First-principles data

crystal & symmetry & case & functional & remark & result \\
\hline
GaAlN₂ & Cm, No. 8 & +2% biaxial strain in the (100) plane & PBE0@PBE & - & calculated minimum direct energy gap 4.631 eV \\
TiSiC₂ & P3m1, No. 156 & -1.5% biaxial strain in the (11-20) plane & PBEsol & - & orientationally averaged effective hole mass (harmonic average) 0.615 m₀; energy relative to the unstrained structure 6.489 meV per atom; direction-averaged in-plane stress σip (positive for tension) -5.500 GPa \\
ZrPtSi & Pnma, No. 62 & -1.5% biaxial strain in the (001) plane & MACE-MPA-0 (machine-learned potential) & - & lowest optical-branch frequency at the BZ center (negative for an imaginary mode) 85.40 cm⁻¹ \\
TiV₂NbO₈ & C2/m, No. 12 & - & BLYP & - & magnetic moment 0.25 μ_B/atom \\
Mn₅Fe₅B₄Si₂ & Cm, No. 8 & -2% biaxial strain in the (001) plane & PBEsol & - & first-shell Fe bond distance (max.) 2.497 Å; εzz (z normal to the (001) plane) 1.334 % \\
Sn₂HfTiO₆ & Fm-3m, No. 225 & - & PBE & - & calculated minimum direct energy gap 1.794 eV \\
CaPbHf₂O₆ & P4/mmm, No. 123 & - & WC & - & calculated minimum direct energy gap 3.383 eV \\
BaSi₂O₅ & C2/m, No. 12 & - & PBEsol & doubtful & electron band mass 0.57 m₀ \\
LiOs₂AgO₆ & R32, No. 155 & - & PET-OMat-S (machine-learned potential) & - & cell volume per atom 11.0 Å^3/atom \\
Fe₃ZnC & Pm-3m, No. 221 & -0.8% biaxial strain in the (001) plane & PBEsol & - & calculated energy gap 0.00 eV \\
Cr₃MnSe₄ & P2/m, No. 10 & +2.4% uniaxial strain along [100] & PBE & - & mean density of states in a window of roughly ±0.2 eV centred on EF 0.710 states/eV per atom; spin polarization near EF -15.55 %; largest local magnetic moment (spin contribution) 3.612 μ_B \\
GaAlAs2 & P3m1 & -1.6% biaxial strain in the (0001) plane & PBEsol & without LO-TO splitting & top zone-centre optical mode 365 cm⁻¹ \\
Sn₃Si₇ & R3m, No. 160 & -3% biaxial strain in the (0001) plane & GFN1-xTB (tight binding) & - & energy relative to the unstrained structure 15.76 meV per atom; direction-averaged in-plane stress σip (positive for tension) -3.227 GPa \\
SrPbTi₂O₆ & I4mm, No. 107 & - & PBEsol & - & cell volume per atom 12.1 Å^3/atom \\
NiZnSe2 & R-3m & -2.4% biaxial strain in the (0001) plane, other dimensions held & PET-OMat-S (machine-learned potential) & - & lowest optical-branch frequency at the BZ center (negative for an imaginary mode) 76.79 cm⁻¹ \\
Mg₂CdZn₂O₅ & R3m, No. 160 & +1% uniaxial strain along [11-20] & SevenNet-0+D3(BJ) (machine-learned potential) & - & cell volume per atom 12.9 Å^3/atom \\
TaNbP2 & Cm & - & PBEsol & - & formation energy -1.06 eV per atom \\
Ca₆MgTl & R-3m, No. 166 & +3% biaxial strain in the (0001) plane & rev-vdW-DF2 & - & mean density of states in a window of roughly ±0.2 eV centred on EF 0.826 states/eV per atom \\
NiIr & R-3m, No. 166 & - & PBE & doubtful: the average over energy may be far from the value at the Fermi level itself, and can even change the other way & mean density of states in a window of roughly ±0.4 eV centred on EF 1.604 states/eV per atom \\
In5PAs2Sb2 & Imm2 & -1.5% biaxial strain in the (001) plane & PBE & - & energy relative to the unstrained structure 2.976 meV per atom; direction-averaged in-plane stress σip (positive for tension) -1.018 GPa \\
CsSnBrI₂ perovskite & P4/mmm, No. 123 & +0.75% biaxial strain in the (001) plane & r2SCAN & - & cell volume per atom 46.3 Å^3/atom \\
Mg3CdSe2Te2 & Pmmm & - & PBEsol & - & formation energy -0.81 eV per atom \\
ScIn₂AlO₆ & R3, No. 146 & - & B3LYP & - & calculated energy gap 4.90 eV \\
β-Sn₃N₄ & - & -1% biaxial strain in the (0001) plane & revPBE+D3(BJ) & - & energy relative to the unstrained structure 2.021 meV per atom; direction-averaged in-plane stress σip (positive for tension) -1.998 GPa \\